Calculated properties

## Np(OH)2Cl (P21/m)
r2SCAN results
CBM effective mass: 40.00 m_e

## Cd₂Si(P₂O₇)₂ (C2/c, no. 15)
r2SCAN results
CBM effective mass: 0.57 m_e

## TlMnCl₄ (Cccm, no. 66)
r2SCAN+U+rVV10 results
CBM effective mass: 5.30 m_e

## CsTmMnBr₆ (P312, no. 149)
r2SCAN+U+rVV10 results
CBM effective mass: 4.00 m_e

## Na₃AcPu₂S₆ (C2/m, no. 12)
r2SCAN results
CBM effective mass: 49.00 m_e

## Ba2AsI (R-3m)
r2SCAN+rVV10 results
CBM effective mass: 0.44 m_e

## KTlGa2I4 (P2/m)
r2SCAN+rVV10 results
CBM effective mass: 0.32 m_e

## CsMnMo₂O₈ (C2/m, no. 12)
r2SCAN+U results
CBM effective mass: 36.00 m_e

## Fr₂NaPmCl₆ (Fm3̄m, no. 225)
r2SCAN+rVV10 results
CBM effective mass: 1.80 m_e

## Cu₃VTe₂S₂ (Cmm2, no. 35)
r2SCAN results
CBM effective mass: 1.90 m_e

## RaLa₂PtO₅ (P4/mbm, no. 127)
r2SCAN results
CBM effective mass: 0.82 m_e

## SrSAt (C2/m, no. 12)
r2SCAN+rVV10 results
CBM effective mass: 1.20 m_e